LDA predicts that NiRu2 (P-3m1, No. 164) has a volume of 12.3 Å³ per atom.
r2SCAN+rVV10 gives PtSe8Sn3 (P-3m1, No. 164) (-0.8% biaxial strain in the (0001) plane) an energy relative to the unstrained cell of 1.461 meV/atom and a mean in-plane stress, positive in tension of -1.154 GPa.
GGA-PBE gives Pb2SSe (R-3m, No. 166) (+1.5% biaxial strain in the (0001) plane) a lowest optical phonon at the zone centre (negative if imaginary) of 16.33 cm⁻¹.
r²SCAN predicts that CuS2Ti (P-3m1, No. 164) has a density of states within about 0.2 eV of the Fermi level of 0.632 states/eV per atom and a mean Fermi velocity of 3.288 10⁵ m/s.
TPSS gives Nb3O8W (C2/m, No. 12) (remark: doubtful: the average over energy may be far from the value at the Fermi level itself, and can even change the other way) a density of states within about 0.4 eV of the Fermi level of 0.440 states/eV per atom.
LDA gives SiO2 (silicon(IV) oxide) (C2, No. 5) (-1% biaxial strain in the (001) plane) an energy relative to the unstrained cell of 1.038 meV/atom and a mean in-plane stress, positive in tension of -0.991 GPa.
SevenNet-l3i5 (machine-learned potential) predicts that MgNaSb (P4/nmm, No. 129) (-3.6% biaxial strain in the (001) plane, other dimensions held) (remark: without LO-TO splitting) has a highest zone-center phonon frequency of 237 cm⁻¹.
SevenNet-l3i5 (machine-learned potential) predicts that CCd4I4 (I4/mmm, No. 139) (remark: without LO-TO splitting) has a highest zone-center phonon frequency of 399 cm⁻¹.
GGA-PBEsol gives cubic antiperovskite lithium oxide chloride (+0.75% biaxial strain in the (111) plane) a lattice constant a of 3.857 Å, a density of 2.092 g/cm³, a mean distance to the nearest neighbour of 2.086 Å, a shortest distance from O to its first shell of neighbours of 1.928 Å, a longest distance from O to its first shell of neighbours of 1.928 Å and a strain normal to the (111) plane of -0.309 %. When unstrained Li3OCl (antiperovskite, Pm-3m) is measured, a = 3.91 Å.
GGA-PBEsol gives Ge2Si6VW3 (Cm, No. 8) a volume of 13.6 Å³ per atom.
rev-vdW-DF2 gives BiIPbZn (P-6m2, No. 187) a formation energy of -0.15 eV per atom.
GGA-PBEsol predicts that Sr3Ca3Au2Hg2 (Amm2) (+2% biaxial strain in the (001) plane) has a calculated band gap of 0.00 eV.
GGA-PBEsol gives Ge2O8SiSn (C2/m, No. 12) (-1% uniaxial strain along [001]) a longest distance from O to its first shell of neighbours of 2.037 Å and a mean transverse strain of 0.344 %.
SevenNet-0 (machine-learned potential) gives Mg2CdCaSe4 (Cm) (remark: without LO-TO splitting) a highest zone-center phonon frequency of 258 cm⁻¹.
PET-OMat-S (machine-learned potential) predicts that CoMnPd2 (Pmmm, No. 47) (-1.2% biaxial strain in the (100) plane) has an energy relative to the unstrained cell of 3.482 meV/atom and a mean in-plane stress, positive in tension of -3.315 GPa.
GGA-PBEsol gives TiSiO4 (titanium orthosilicate) (P321, No. 150) a mean electron effective mass of 2.11 electron masses.